Formula & Space group & Case & Functional & Remark & Result & lab value \\
\hline
SnIn4Cu5 & Cm, No. 8 & - & LDA & doubtful: it includes the strain energy of another functional's geometry & energy of formation 0.08 eV/atom & - \\
WVO5 & Pmn21, No. 31 & under biaxial strain of -2.4% in the (001) plane & PBEsol & - & density of states within about 0.4 eV of the Fermi level 0.286 states/eV per atom; spin polarisation near the Fermi level 57.10 %; largest spin moment on one atom 0.637 μB; energy relative to the unstrained cell 13.66 meV/atom; mean in-plane stress, positive in tension -7.703 GPa & - \\
HfO2 & P3221 & - & r2SCAN & - & energy of formation -3.51 eV/atom & HfO2 (phase not stated): formation enthalpy = -266 kcal/mol (298 K) \\
Cd3SeTe2 & P63mc, No. 186 & - & HSE06@PBE & - & computed band gap 1.06 eV & - \\
InBSb2 & Cm, No. 8 & - & r2SCAN & - & density of states within about 0.2 eV of the Fermi level 0.418 states/eV per atom & - \\
SnPb3Se4 & Cmmm, No. 65 & - & PBEsol & - & bulk modulus 54 GPa & - \\
α-Sn & Fd-3m & at 1.5 GPa & LDA & - & density of states within about 0.2 eV of the Fermi level 0.052 states/eV per atom & - \\
Mo2SSe2Te & P3m1, No. 156 & +1.6% (0001) biaxial strain, out-of-plane dimension fixed & PBE0@PBE & - & computed smallest direct gap 1.880 eV & - \\
rock-salt SnC & - & - & PBEsol & without LO-TO splitting & top optical phonon 261 cm-1 & - \\
VS2 & P-3m1, No. 164 & - & rev-vdW-DF2 & - & lowest optical phonon at the zone centre (negative if imaginary) 243.4 cm⁻¹ & - \\
Al2CoIr & P4/mmm, No. 123 & under uniaxial strain of +1.2% in the [001] direction & PBEsol & - & lattice constant a 2.911 Å; lattice constant c 5.866 Å; density 10.20 g/cm³; mean distance to the nearest neighbour 2.502 Å; shortest distance from Co to its first shell of neighbours 2.476 Å; longest distance from Co to its first shell of neighbours 2.476 Å & - \\
MgHg2ZnSe4 & Pmm2 & - & MACE-MPA-0 (machine-learned potential) & - & energy of formation -0.58 eV/atom & - \\